ordered Ta$_{0.5}$Nb$_{0.5}$N in P-6
functional: PET-OMAD-S (machine-learned potential)
VRH shear modulus G: 164.7 GPa
isotropic Young's modulus in the Voigt–Reuss–Hill (VRH) scheme: 412.9 GPa
elastic constant C$_{11}$: 460.6 GPa
elastic constant C$_{12}$: 206.8 GPa
elastic constant C$_{13}$: 146.9 GPa
elastic constant C$_{33}$: 593.5 GPa

W$_{2}$MoS$_{8}$O in Cmmm
functional: PET-OMAD-S (machine-learned potential)
VRH shear modulus G: 39.15 GPa
isotropic Young's modulus in the Voigt–Reuss–Hill (VRH) scheme: 100.7 GPa
Γ-point frequency of the computational cell's topmost phonon branch: 518.5 cm^-1
Poisson's ratio (Voigt–Reuss–Hill average): 0.287
longitudinal sound speed in the polycrystalline material: 5.766 km s⁻¹
shear sound speed (polycrystalline): 3.153 km s⁻¹

YAl$_{5}$N$_{6}$ in C2/m
functional: MACE-MPA-0 (machine-learned potential)
VRH shear modulus G: 138.5 GPa
isotropic Young's modulus in the Voigt–Reuss–Hill (VRH) scheme: 343.8 GPa
Poisson's ratio (Voigt–Reuss–Hill average): 0.241
longitudinal sound speed in the polycrystalline material: 9.557 km s⁻¹
shear sound speed (polycrystalline): 5.582 km s⁻¹
Debye characteristic temperature from elastic data: 867.7 K

rhombohedral GeSe
functional: LDA
VRH shear modulus G: 36.45 GPa
isotropic Young's modulus in the Voigt–Reuss–Hill (VRH) scheme: 89.77 GPa
elastic constant C$_{11}$: 127.7 GPa
elastic constant C$_{12}$: 30.04 GPa
elastic constant C$_{13}$: 35.30 GPa
elastic constant C$_{33}$: 65.96 GPa

PbSn$_{4}$Se$_{5}$ in I4/mmm
functional: GGA-PBE
VRH shear modulus G: 28.14 GPa
isotropic Young's modulus in the Voigt–Reuss–Hill (VRH) scheme: 70.64 GPa
elastic constant C$_{11}$: 84.22 GPa
elastic constant C$_{12}$: 48.44 GPa
elastic constant C$_{13}$: 11.56 GPa
elastic constant C$_{33}$: 121.1 GPa

In$_{3}$PAsSb in P3m1
functional: GGA-PBE
remark: doubtful
VRH shear modulus G: 18.83 GPa
isotropic Young's modulus in the Voigt–Reuss–Hill (VRH) scheme: 49.70 GPa
elastic constant C$_{11}$: 71.26 GPa
elastic constant C$_{12}$: 40.02 GPa
elastic constant C$_{13}$: 24.72 GPa
elastic constant C$_{33}$: 91.35 GPa

NaLiNb2O6 in C2/c
functional: GGA-PBEsol
VRH shear modulus G: 25.67 GPa
isotropic Young's modulus in the Voigt–Reuss–Hill (VRH) scheme: 69.53 GPa
Γ-point frequency of the computational cell's topmost phonon branch: 798.7 cm^-1
Poisson's ratio (Voigt–Reuss–Hill average): 0.354
longitudinal sound speed in the polycrystalline material: 5.365 km s⁻¹
shear sound speed (polycrystalline): 2.548 km s⁻¹

Sc$_{6}$In$_{2}$CN in Fm-3m
functional: PET-OMAD-S (machine-learned potential)
VRH shear modulus G: 82.84 GPa
isotropic Young's modulus in the Voigt–Reuss–Hill (VRH) scheme: 196.2 GPa
Γ-point frequency of the computational cell's topmost phonon branch: 524.2 cm^-1
Sc$_{3}$InN–Sc$_{3}$InC mixing energy (Pm-3m endmembers as reference): -12.13 meV/atom

HfTaNbTiO$_{8}$ in Cmm2
functional: SevenNet-l3i5 (machine-learned potential)
VRH shear modulus G: 75.12 GPa
isotropic Young's modulus in the Voigt–Reuss–Hill (VRH) scheme: 199.7 GPa
Γ-point frequency of the computational cell's topmost phonon branch: 636.6 cm^-1
HfNb$_{2}$TiO$_{8}$–HfTa$_{2}$TiO$_{8}$ mixing energy (Cmm2 endmembers as reference): -6.245 meV/atom
Poisson's ratio (Voigt–Reuss–Hill average): 0.330
longitudinal sound speed in the polycrystalline material: 6.404 km s⁻¹

In$_{2}$Ga$_{2}$Te$_{3}$S in R3m
functional: MACE-MPA-0+D3(BJ) (machine-learned potential)
VRH shear modulus G: 14.97 GPa
isotropic Young's modulus in the Voigt–Reuss–Hill (VRH) scheme: 37.43 GPa
elastic constant C$_{11}$: 56.63 GPa
elastic constant C$_{12}$: 20.98 GPa
elastic constant C$_{13}$: 11.39 GPa
elastic constant C$_{33}$: 34.12 GPa

TiWAlC in P-3m1
functional: PET-OMat-S (machine-learned potential)
VRH shear modulus G: 109.1 GPa
isotropic Young's modulus in the Voigt–Reuss–Hill (VRH) scheme: 266.3 GPa
elastic constant C$_{11}$: 286.6 GPa
elastic constant C$_{12}$: 70.18 GPa
elastic constant C$_{13}$: 102.7 GPa
elastic constant C$_{33}$: 311.5 GPa

K$_{2}$AgAs in Cmcm
functional: PET-OMAD-S+D3(BJ) (machine-learned potential)
VRH shear modulus G: 16.02 GPa
isotropic Young's modulus in the Voigt–Reuss–Hill (VRH) scheme: 39.91 GPa
Poisson's ratio (Voigt–Reuss–Hill average): 0.246
longitudinal sound speed in the polycrystalline material: 3.419 km s⁻¹
shear sound speed (polycrystalline): 1.984 km s⁻¹
Debye characteristic temperature from elastic data: 219.5 K

SnPtS4 in P2/m
functional: PET-MAD-S 1.6+D3(BJ) (machine-learned potential)
VRH shear modulus G: 29.08 GPa
isotropic Young's modulus in the Voigt–Reuss–Hill (VRH) scheme: 71.96 GPa
Poisson's ratio (Voigt–Reuss–Hill average): 0.237

CoNiCu in Imm2
functional: PET-OMat-S (machine-learned potential)
VRH shear modulus G: 75.27 GPa
isotropic Young's modulus in the Voigt–Reuss–Hill (VRH) scheme: 198.2 GPa
Poisson's ratio (Voigt–Reuss–Hill average): 0.316
longitudinal sound speed in the polycrystalline material: 5.576 km s⁻¹
shear sound speed (polycrystalline): 2.890 km s⁻¹
Debye characteristic temperature from elastic data: 431.4 K

HfTa$_{2}$Ge$_{2}$Si$_{4}$ in C222
functional: PET-OMat-S (machine-learned potential)
VRH shear modulus G: 107.0 GPa
isotropic Young's modulus in the Voigt–Reuss–Hill (VRH) scheme: 262.4 GPa

MnCoPd2 in Pmmm
functional: MACE-MPA-0 (machine-learned potential)
VRH shear modulus G: 70.49 GPa
isotropic Young's modulus in the Voigt–Reuss–Hill (VRH) scheme: 183.8 GPa
Poisson's ratio (Voigt–Reuss–Hill average): 0.303
longitudinal sound speed in the polycrystalline material: 5.126 km s⁻¹
shear sound speed (polycrystalline): 2.723 km s⁻¹
Debye characteristic temperature from elastic data: 373.5 K